crystal	symmetry	method	remark	magnetic moment [μB/atom]
Hf2N2S	P-3m1	DFT-HSE06	-	0.00
rhombohedral GaAsO3	R-3	r2SCAN+rVV10	-	0.00
Ga5RuO4	P21/m	DFT-r2SCAN	-	0.00
orthorhombic TiRhAs	Pnma	r2SCAN+rVV10	-	0.00
antiperovskite Sr3PbO	Pm-3m	r2SCAN+rVV10	-	0.00
hexagonal Ti3Ta4W3B8C4N2	P-6m2	DFT-r2SCAN	-	0.00
Mg2MoO4	Fd-3m	DFT-r2SCAN	-	0.00
hexagonal Ho2OsAl3	P63/mmc	DFT-r2SCAN	4f moments left out	0.00
GdCuCr4S8	F-43m	DFT-r2SCAN	-	1.36
hexagonal ZnSn2Sb2	P63/mmc	r2SCAN+rVV10	-	0.00
orthorhombic FeSnAs	Pmmn	r2SCAN+rVV10	-	0.84
AgScMoO5	P63/mmc	DFT-r2SCAN	-	0.00
orthorhombic NiMnS2	Pnnm	r2SCAN+rVV10	-	0.00
ZrNb2O5	R-3	r2SCAN+rVV10	the magnetic order is undecided	0.03
wurtzite-derived orthorhombic zinc tin nitride	Pna21	r2SCAN+rVV10	-	0.00
orthorhombic Nb2Fe	Pmmm	DFT-r2SCAN	-	0.38
Nb2MoTe4	P61	r2SCAN+rVV10	-	0.00
Bi2WO7	C2	r2SCAN+rVV10	-	0.03
orthorhombic Zn3In2N4	C2221	DFT-r2SCAN	-	0.00
tetragonal Nb4Si3	I4/mcm	DFT-r2SCAN	-	0.00
rhombohedral phosphorus(V) sulfide	R3	r2SCAN+rVV10	-	0.00
MnFeSi	Pnma	DFT-r2SCAN	-	1.68
triclinic InNbF8	P1	r2SCAN+rVV10	-	0.00
trigonal ZrNbMoS5	P3	r2SCAN+rVV10	the magnetic order is undecided	0.00
tetragonal Na3V2Mn2H12	P-4	r2SCAN+rVV10	the magnetic order is undecided	0.79
monoclinic Lu2In3P5	P21/c	r2SCAN+rVV10	-	0.00
hexagonal TaPt2B	P63/mmc	DFT-r2SCAN	-	0.00
hexagonal Mn3N	P-6m2	DFT-PBEsol	the magnetic order is undecided	0.00
hexagonal GaSi3N5	P63/m	DFT-r2SCAN	-	0.00
Os2HfGe	Fm-3m	DFT-r2SCAN	-	0.00
MnInAsO5	P4/nmm	r2SCAN+U+rVV10	-	0.00
rhombohedral Ti3Nb2Mn5	R-3m	DFT-r2SCAN	the magnetic order is undecided	0.21